- Pt substituting for W in free-standing monolayer 2H-WSe2: HSE06 hybrid DFT (remark: a hybrid suits the metal reservoir poorly; not checked against measurements) neutral-state formation energy (reference phases: FCC Pt, BCC W) 3.58 eV
- La substituting for W in free-standing monolayer 2H-WS2: r²SCAN+rVV10 (remark: a lower bound, as the guest's own compounds aren't counted; not checked against measurements) formation energy when neutral (W-rich, with La from double-hcp La) 2.33 eV, formation energy when neutral (S-rich, with La from double-hcp La) -0.22 eV
- interstitial Ti inside the layer in free-standing monolayer 2H-MoSe2: r²SCAN+rVV10 (remark: the same atoms are lower as another defect; not checked against measurements) formation energy in the 0 charge state from hcp Ti 2.40 eV
- O_B in free-standing monolayer h-BN: HSE06 hybrid DFT (remark: the same atoms are lower as another defect; depends on the cell's size; not checked against measurements) zero-charge formation energy from gaseous O2 and α-B 8.03 eV
- N interstitial within a freestanding 2H-MoS2 monolayer: rev-vdW-DF2 (remark: the same atoms are lower as another defect; not checked against measurements) E_f(q = 0), N2 gas reference 3.70 eV
- H_ad–Ti_Mo complex, free-standing 2H-phase MoTe2 single layer: r²SCAN+rVV10 (remark: the same atoms are lower as another defect; not checked against measurements) formation energy when neutral (from hcp Ti, H2 gas and bcc Mo) -0.14 eV
- In on Sn's site beside a vacancy of S in free-standing monolayer 1T-SnS2: rev-vdW-DF2 (remark: not checked against measurements) formation energy when neutral (from solid In, α-Sn and α-S) 1.30 eV
- Ga-substitutional Ge in freestanding ML GaSe: HSE06 hybrid DFT (remark: not checked against measurements) formation energy when neutral (from diamond-structure Ge and solid Ga) 2.04 eV
- Nb on Hf's site beside a vacancy of S in free-standing monolayer 1T-HfS2: r²SCAN+rVV10 (remark: depends on the cell's size; not checked against measurements) formation energy when neutral (from bcc Nb, hcp Hf and α-S) 5.63 eV